HSE06 hybrid DFT run on cubic Y2O3 (Ia-3), Ca on Y's site next to Hf on Y's site, charge -1, spin 1/2, on the Y site with 6 O at a mean 2.28 Å and the Y site with 6 O at a mean 2.28 Å, about C1 symmetry, nucleus: Y with 6 O at 2.27 to 2.35 Å, with the most spin (remark: hardly checked against measurements for such a metal; the orbital term is left out, and may be large; the isotropic part lacks core polarization) finished: ⁸⁹Y isotropic hyperfine coupling constant = -45.4 MHz, Y-89 axial HFCC b (A∥ = a_iso + 2b) = -2.06 MHz